| Formula | Symmetry | Functional | net magnetization [Bohr magnetons per atom] |
|---|---|---|---|
| K2HgF6 | #225 | DFT (PBE) | 0.00 |
| Y6Se9S2 | #6 | r2SCAN meta-GGA | 0.00 |
| BiTeBr (bismuth tellurobromide) | #156 | r2SCAN meta-GGA | 0.00 |
| KFe2F5 | #139 | r²SCAN+U | 0.00 |